formula & space group & method & result \\
\hline
TiBiSb & Fmmm, orthorhombic & DFT (r2SCAN) & zz component of the Ti electric-field-gradient tensor in its principal axis system -2.72 ×10²¹ V/m²; EFG asymmetry parameter η at the Ti site 0.10; magnitude of e²qQ/h at the Ti site 16.2 MHz; maximum titanium nuclear quadrupole resonance (NQR) frequency 3.48 MHz; zz component of the Bi electric-field-gradient tensor in its principal axis system -49.7 ×10²¹ V/m²; EFG asymmetry parameter η at the Bi site 0.02 \\
RbAgCeF6 & P312 & DFT (r2SCAN) & zz component of the Rb electric-field-gradient tensor in its principal axis system -0.50 ×10²¹ V/m²; EFG asymmetry parameter η at the Rb site 0.00; magnitude of e²qQ/h at the Rb site 1.60 MHz; maximum rubidium nuclear quadrupole resonance (NQR) frequency 0.802 MHz; zz component of the Ag electric-field-gradient tensor in its principal axis system 2.72 ×10²¹ V/m²; EFG asymmetry parameter η at the Ag site 0.00 \\
CrSbI₆ & C2, monoclinic & r2SCAN+U+rVV10 & zz component of the Cr electric-field-gradient tensor in its principal axis system -0.35 ×10²¹ V/m²; EFG asymmetry parameter η at the Cr site 0.16; magnitude of e²qQ/h at the Cr site 1.27 MHz; maximum chromium nuclear quadrupole resonance (NQR) frequency 0.637 MHz; zz component of the Sb electric-field-gradient tensor in its principal axis system 0.54 ×10²¹ V/m²; EFG asymmetry parameter η at the Sb site 0.74 \\
Sc2Mg2Ag3Zn & P-4m2 & DFT (r2SCAN) & zz component of the Sc electric-field-gradient tensor in its principal axis system -0.31 ×10²¹ V/m²; EFG asymmetry parameter η at the Sc site 0.84; magnitude of e²qQ/h at the Sc site 1.65 MHz; maximum scandium nuclear quadrupole resonance (NQR) frequency 0.327 MHz; zz component of the Mg electric-field-gradient tensor in its principal axis system 0.11 ×10²¹ V/m²; EFG asymmetry parameter η at the Mg site 0.95 \\